DFT results

clean Ru(0001) surface after addition of 1.3 O/nm², recoil ejection of RuO from the surface, kick along the outward normal to the group RuO as a whole with ligands that it shared with its neighbours, which has 9 Ru-Ru and 2 O-Ru bonds to the surface and whose Ru lies 1.09 Å below the highest atom, 0.76 nm² cell at 0 K by r2SCAN molecular dynamics (remark: not checked against measurements) → estimated outward kinetic energy E<sub>k</sub> retained by the ruthenium atom after ejection by a recoil of 10.3 eV 0.54 eV, estimated outward kinetic energy E<sub>k</sub> retained by the ruthenium atom after ejection by a recoil of 11.77 eV 1.77 eV, estimated outward kinetic energy E<sub>k</sub> retained by the ruthenium atom after ejection by a recoil of 14.23 eV 3.23 eV